Formula & System & Method & Remark & Result \\
\hline
AlH(CH$_{3}$)$_{2}$(ads) → Al(CH$_{3}$)$_{2}$(ads) + H(ads) on Al-terminated RuAl(100), CH$_{3}$-precovered at 6.5 nm⁻² & 1.07 nm² cell & optB88-vdW//rev-vdW-DF2 & this method puts whole depositions too far uphill; the layer rearranges into a higher form than its reference, and a lower one may exist; an adsorbed state may be short-lived & reaction energy E$_{rxn}$, non-interacting separate adsorbates 0.61 eV \\
Nb segregant at the O-terminated Rh(111)/SiO$_{2}$(0001) coincidence interface (SiO$_{2}$ as α-quartz) & one solute atom per 0.81 nm², matched at 13:4 surface cells, rotated by 13.9°, SiO2 strained by -1.5% and -1.5% & PBEsol & not checked against measurements; an idealized interface, with no sites tried inside the SiO2; may depend strongly on the coverage & solute binding energy at the most stable site relative to a substitutional site in bulk Rh, negative if bound -2.22 eV \\